Simulation summary

At the TASK level, an O vacancy with added 2 H near the interface of Al2O3 on cation-terminated In0.5Ga0.5As(001) (0.1 Å into the In0.5Ga0.5As from interface 1, the upper cation-terminated (001) face of In0.5Ga0.5As against Al2O3) (remark: one site in one model; one charge is only metastable; the passivant doesn't stay bonded at the defect; the same calculation in HSE06 missed its lab check) shows a trap energy E$_{T}$ − E$_{V}$ for the +4/+2 transition, with respect to the In$_{0.5}$Ga$_{0.5}$As valence band of -1.23 eV and a trap energy E$_{T}$ − E$_{V}$ for the +3/+2 transition, with respect to the In$_{0.5}$Ga$_{0.5}$As valence band of -2.56 eV.